Calculated properties

- gas-phase ligand exchange between ReF₆ and Al(C₂H₅)₃ to form Re(C₂H₅)F₅ and Al(C₂H₅)₂F: CCSD(T)//ωB97X-D3(BJ) (remark: not checked against measurements; strong spin-orbit coupling is left out) reaction enthalpy at 298 K -149.7 kJ/mol
- reaction of TaH₃I₂ with H₂ to form TaH₄I and HI in the gas phase: CCSD(T)//ωB97X-D3(BJ) (remark: the same calculation in ωB97M-V missed its lab check on transition metals' reaction enthalpies) reaction enthalpy at 298 K 193.8 kJ/mol
- gas-phase ligand exchange between NbH₂F₃ and AlH₃ to form NbH₃F₂ and AlH₂F: r2SCAN-D4//ωB97X-D3(BJ) (remark: not checked against measurements) reaction enthalpy at 298 K -46.4 kJ/mol
- gas-phase ligand exchange between SiH₂ClCH₃ and SiH₄ to form SiH₃Cl and SiH₃CH₃: PBE0-D3(BJ)//ωB97X-D3(BJ) (remark: not checked against measurements) reaction enthalpy at 298 K 11.5 kJ/mol